DFT results

Within r2SCAN+rVV10 shifted to the HSE06 gap, tetragonal RbKSrCl4 in No. 107 is found to have a photon energy at which the direct absorption coefficient reaches 1 μm⁻¹ of 6.01 eV, a calculated offset of the absorption onset above the band gap of 0.13 eV, a photon energy at which the direct absorption coefficient reaches 10 μm⁻¹ of 7.09 eV, an α_dir(589 nm) of 0.00 per μm and an ideal solar cell efficiency for a 0.5 μm thick absorber with direct absorption only of 0.0 %. Within r2SCAN shifted to the HSE06 gap, SbP2O6F in C2/c is found to have a photon energy at which the direct absorption coefficient reaches 1 μm⁻¹ of 5.35 eV, a calculated offset of the absorption onset above the band gap of 0.01 eV, a photon energy at which the direct absorption coefficient reaches 10 μm⁻¹ of 5.36 eV, an α_dir(589 nm) of 0.00 per μm and an ideal solar cell efficiency for a 0.5 μm thick absorber with direct absorption only of 0.0 %. Within r2SCAN+U+rVV10 shifted to the HSE06 gap, monoclinic C4H14N2O10Te2V2 in No. 14 is found to have a photon energy at which the direct absorption coefficient reaches 1 μm⁻¹ of 4.42 eV, a calculated offset of the absorption onset above the band gap of 0.12 eV, a photon energy at which the direct absorption coefficient reaches 10 μm⁻¹ of 4.45 eV, an α_dir(589 nm) of 0.00 per μm and an ideal solar cell efficiency for a 0.5 μm thick absorber with direct absorption only of 0.0 %. Within r2SCAN shifted to the HSE06 gap, orthorhombic SiO2 (silica) in No. 74 is found to have a photon energy at which the direct absorption coefficient reaches 1 μm⁻¹ of 9.04 eV, a calculated offset of the absorption onset above the band gap of 1.77 eV, a photon energy at which the direct absorption coefficient reaches 10 μm⁻¹ of 9.47 eV, an α_dir(589 nm) of 0.00 per μm and an ideal solar cell efficiency for a 0.5 μm thick absorber with direct absorption only of 0.0 %. Within r2SCAN shifted to the HSE06 gap, triclinic Y4Zr3O12 in No. 2 is found to have a photon energy at which the direct absorption coefficient reaches 1 μm⁻¹ of 5.93 eV, a calculated offset of the absorption onset above the band gap of 0.07 eV, a photon energy at which the direct absorption coefficient reaches 10 μm⁻¹ of 6.34 eV, an α_dir(589 nm) of 0.00 per μm and an ideal solar cell efficiency for a 0.5 μm thick absorber with direct absorption only of 0.0 %. RbCa2CeCl8 in P2/m was studied in r2SCAN+U shifted to the HSE06 gap, where its photon energy at which the direct absorption coefficient reaches 1 μm⁻¹ equals 6.40 eV, its calculated offset of the absorption onset above the band gap equals 1.54 eV, its photon energy at which the direct absorption coefficient reaches 10 μm⁻¹ equals 7.95 eV, its α_dir(589 nm) equals 0.00 per μm and its ideal solar cell efficiency for a 0.5 μm thick absorber with direct absorption only equals 0.0 %. Within r2SCAN+rVV10 shifted to the HSE06 gap, C2H6CdO6 in P21/c is found to have a photon energy at which the direct absorption coefficient reaches 1 μm⁻¹ of 6.75 eV, a calculated offset of the absorption onset above the band gap of 0.19 eV, a photon energy at which the direct absorption coefficient reaches 10 μm⁻¹ of 7.31 eV, an α_dir(589 nm) of 0.00 per μm and an ideal solar cell efficiency for a 0.5 μm thick absorber with direct absorption only of 0.0 %. Within r2SCAN+rVV10 shifted to the HSE06 gap, orthorhombic Na2LiGaBr4 in No. 74 is found to have a photon energy at which the direct absorption coefficient reaches 1 μm⁻¹ of 3.93 eV, a calculated offset of the absorption onset above the band gap of 0.11 eV, a photon energy at which the direct absorption coefficient reaches 10 μm⁻¹ of 4.46 eV, an α_dir(589 nm) of 0.00 per μm and an ideal solar cell efficiency for a 0.5 μm thick absorber with direct absorption only of 0.1 %. Within r2SCAN shifted to the HSE06 gap, K2Mn3S4 in P2/c is found to have a photon energy at which the direct absorption coefficient reaches 1 μm⁻¹ of 3.59 eV, a calculated offset of the absorption onset above the band gap of 0.23 eV, a photon energy at which the direct absorption coefficient reaches 10 μm⁻¹ of 3.98 eV, an α_dir(589 nm) of 0.00 per μm and an ideal solar cell efficiency for a 0.5 μm thick absorber with direct absorption only of 1.0 %. orthorhombic ordered Rb0.5K0.25Na0.25Cl in No. 74 was studied in r2SCAN+rVV10 shifted to the HSE06 gap, where its photon energy at which the direct absorption coefficient reaches 1 μm⁻¹ equals 6.30 eV, its calculated offset of the absorption onset above the band gap equals 0.01 eV, its photon energy at which the direct absorption coefficient reaches 10 μm⁻¹ equals 7.08 eV, its α_dir(589 nm) equals 0.00 per μm and its ideal solar cell efficiency for a 0.5 μm thick absorber with direct absorption only equals 0.0 %. Within r2SCAN+rVV10 shifted to the HSE06 gap, monoclinic KLiNpBr5 in No. 15 is found to have a photon energy at which the direct absorption coefficient reaches 1 μm⁻¹ of 3.84 eV, a calculated offset of the absorption onset above the band gap of 0.24 eV, a photon energy at which the direct absorption coefficient reaches 10 μm⁻¹ of 5.03 eV, an α_dir(589 nm) of 0.00 per μm and an ideal solar cell efficiency for a 0.5 μm thick absorber with direct absorption only of 0.3 %. MnAlCrO4 spinel in No. 74 was studied in r2SCAN+U shifted to the HSE06 gap, where its photon energy at which the direct absorption coefficient reaches 1 μm⁻¹ equals 4.47 eV, its calculated offset of the absorption onset above the band gap equals 0.69 eV, its photon energy at which the direct absorption coefficient reaches 10 μm⁻¹ equals 5.13 eV, its α_dir(589 nm) equals 0.00 per μm and its ideal solar cell efficiency for a 0.5 μm thick absorber with direct absorption only equals 0.0 %.